formula & case & method & remark & result \\
\hline
elementary step CHCHCHCC* → CHCHCH* + C2* over Al/Cu-terminated η2-CuAl(001) with lattice axes ordered b < c < a & - & rev-vdW-DF2 & not checked against measurements; the surface itself rearranges & Δ$_{r}$E for separately adsorbed species 0.33 eV \\
reaction Mo(CH3C(CH2)(CH3)N)((CH3)3CN)* → Mo((CH3)3CN)* + CH3C(CH2)(CH3)N* on Mo/Si-terminated tetragonal MoSi2(110) & - & rev-vdW-DF2 & this method puts whole depositions too far uphill & Δ$_{r}$E for separately adsorbed species 0.66 eV \\
the reaction Ta(CH3)2* → Ta(CH2)(CH3)* + H* on N-terminated ε-TaN(10-11) & - & RPBE//rev-vdW-DF2 & this method puts whole depositions too far uphill & Δ$_{r}$E for separately adsorbed species -0.30 eV \\
La$_{2}$Si$_{2}$O$_{7}$ (amorphous) & reaction La-O + HCl → La-Cl + H-O of one molecule with one La-O bond, one representative site: d(La–O) = 2.64 Å, attacked La neighbors 8 O, leaving O neighbors 1 Si + 3 La, ∠La–O–X = 94°, 98°, 113° from this bond & PBE0-D3(BJ) on r2SCAN+rVV10 geometries & the same calculation in r2SCAN+rVV10 missed its lab check on reaction energies; a learned potential made the glass; other bonds change too; the search is unsure in glasses with a metal; the molecule falls apart with no barrier; the attacked bond doesn't fully break & ΔE$_{rxn}$ (vs. free molecule + empty glass, negative = favourable) -0.47 eV \\